First-principles data

According to PBE0-D3(BJ) on r²SCAN+rVV10 geometries, the reaction Hf-O + H2 → Hf-H + H-O of one molecule with one Hf-O bond in HfAl2O5 with an amorphous structure (a 2.07-Å bond chosen so that the product is low in energy, with 7 O on the attacked Hf and 2 Al plus 1 Hf on the leaving O at 103° and 104° to the bond) (remark: a learned potential made the glass; the attacked bond doesn't fully break) has a computed zone-centre energy gap of the cell at the product geometry of 6.26 eV.